| crystal | space group | case | functional | remark | result |
|---|---|---|---|---|---|
| Sr2Au3Sn4Ge | C222 | Pt substituting for Au (5-fold site), 1 in 9 | r2SCAN meta-GGA | - | energy of substitution -0.9 eV |
| Np2Ni2In (100) surface | P4/mbm | 7.0 Å thin film | vdW-DF2 | not the ground state | magnetization M 1.5 μB per atom |
| Cs2PdH4 | P42/mnm | - | SevenNet-l3i5 (machine-learned potential) | - | cell volume per atom 26 A^3/atom |
| Sr4As2Te | Fd-3m | barium substitutional on strontium (Ba_{Sr}), 3.12% Ba doping | HSE12 | doubtful: differences from other cells or methods may come from unequal k-meshes, smearings or other settings | theoretical maximum gap around the Fermi energy 2.090 eV; theoretical occupied-unoccupied gap 2.090 eV |
| MgBi2 (001) surface | C2/m | 8.6 Å thin film | DFT-LDA | - | work function φ 4.6 eV |
| Al6Sb5As | P-62m | - | r2SCAN meta-GGA | - | density of states within about 0.4 eV of the Fermi energy 0.318 states/eV per atom; Hill shear modulus 21.54 GPa; isotropic Young's modulus in the Voigt–Reuss–Hill (VRH) scheme 58.50 GPa; energy of mixing ΔE_mix (reference states: AlAs and AlSb, both in space group P63/mmc) 12.70 meV per atom; ν_H 0.358; polycrystalline longitudinal elastic wave velocity v_l 4.330 km/s |
| Nb3TiC2Sn2 | P3m1 | As substituting for Sn (next to 6 Nb and 6 Sn), 1 in 8 | HSEsol | - | density of states within about 0.4 eV of the Fermi energy 0.353 states/eV per atom |
| Sr4Sb3 | I-43d | neutral antimony vacancy (V_{Sb}), supercell of 28 atoms | r2SCAN meta-GGA | - | average displacement of first-nearest-neighbor atoms away from the defect site 0.225 angstrom; greatest distance moved by any host atom 0.290 angstrom |
| ReOCl4 | I4 | phosphorus substitutional on oxygen (P_{O}), substituted fraction x = 1/5 | r2SCAN+rVV10 | - | net spin magnetic moment per cell 4 μ_B; largest atomic spin magnetic moment 0.378 μ_B |
| Be2Zn2STe3 | P-4m2 | neutral tellurium vacancy (V_{Te}) (next to 4 Zn), 32-atom cell, μ_i = μ_i(pure element) | r2SCAN meta-GGA | doubtful: the cells may differ in a second way, such as a distortion that only some of them made, so their differences needn't come from the stated change | defect formation enthalpy ΔH_f 3.1 eV |
| Pb3Te2Br2 | P-1 | - | r2SCAN meta-GGA | - | CBM effective mass 0.24 m_e |
| Cd2OSe | I-42d | - | AM05 | - | theoretical band gap 0.0 eV |